Simulation summary

According to PBEsol+SOC, AlFeB2O6 (R-3) (remark: not the ground state) has a net spin moment of 0.50 μ_B/atom.